Formula; Space group; Functional; Remark; Heat of formation [eV atom⁻¹]; expt.
K2Na2OBr2; I4/mmm, tetragonal; MACE-MPA-0 (machine-learned potential); doubtful: it includes the strain energy of another functional's geometry; -1.5; -
Cs2LuAgI6; Fm-3m, cubic; GGA-PBEsol; -; -1.4; -
rock salt ZrC; Fm-3m, cubic; r²SCAN; doubtful: it includes the strain energy of another functional's geometry; -1.1; formation enthalpy = -196.6 kJ/mol (B1, 298 K)
Mn2AsBr; R3m, rhombohedral; r²SCAN+rVV10; doubtful: it includes the strain energy of another functional's geometry; -0.4; -